Calculated properties

Within DFT-PBEsol, Nb$_3$O$_9$Pb$_2$Sn (Cmmm, orthorhombic) is found to have a calculated energy gap of 0.00 eV.